- a free-standing (111) film of 5 cation layers cut from polar orthorhombic (Pca21) Hf0.5Zr0.5O2, polar axis c, Hf and Zr in alternate planes, with 1 × (O replaced by 2 F) on each face per 45 Å² cell: r2SCAN+rVV10 (remark: not checked against measurements) effective coordination number in cation layer 1 (counted from the polarization's positive face) 5.8, effective coordination number in cation layer 2 (counted from the polarization's positive face) 6.7, effective coordination number in cation layer 3 (counted from the polarization's positive face) 6.5, effective coordination number in cation layer 4 (counted from the polarization's positive face) 6.5, effective coordination number in cation layer 5 (counted from the polarization's positive face) 5.7
- freestanding HfO<sub>2</sub> membrane with (011) faces and 8 cation layers, derived from the polar oIII polymorph (Pca2_1), P along [001], double-sided H<sub>2</sub>O adsorption (2 per face) with 1 H⁺ removed at P+ and re-adsorbed at P−, all per 37 Å² cell: r2SCAN+rVV10 (remark: not checked against measurements) effective coordination number in cation layer 1 (counted from the polarization's positive face) 5.6, effective coordination number in cation layer 2 (counted from the polarization's positive face) 6.9, effective coordination number in cation layer 3 (counted from the polarization's positive face) 6.8, effective coordination number in cation layer 4 (counted from the polarization's positive face) 6.8, effective coordination number in cation layer 5 (counted from the polarization's positive face) 6.8, effective coordination number in cation layer 6 (counted from the polarization's positive face) 6.8
- a free-standing (011) film of 3 cation layers cut from non-polar orthorhombic (Pbcn) ZrO2, indexed on a 5.0 × 5.6 × 5.2 Å cell, bare: r2SCAN+rVV10 (remark: not checked against measurements; the Pbcn crystal isn't quite a minimum; the film left that phase as it relaxed, and what it became depends on the search) effective coordination number in cation layer 1 (counted from the surface, mean of both faces) 4.5, effective coordination number in cation layer 2 (counted from the surface, mean of both faces) 5.5